Calculations on a (100)-oriented arsenopyrite-type rhodium diantimonide surface (sites: 1) with RPA, on RPBE's structures yield an E_ads(O) from the RPA of 1.07 eV, an adsorption energy of OH in the random phase approximation of 0.13 eV and an adsorption energy difference (O minus OH) in the random phase approximation of 0.94 eV.
With RPA, on RPBE's structures, we obtain for a (101)-oriented L10 NiPt surface (sites: 1) an E_ads(O) from the RPA of 0.61 eV.
With RPA, on RPBE's structures, we obtain for a (110)-oriented CsCl-type RhIn surface (space group Pm-3m) (sites: 1) an E_ads(O) from the RPA of 0.97 eV, an adsorption energy of OH in the random phase approximation of 0.06 eV and an adsorption energy difference (O minus OH) in the random phase approximation of 0.91 eV.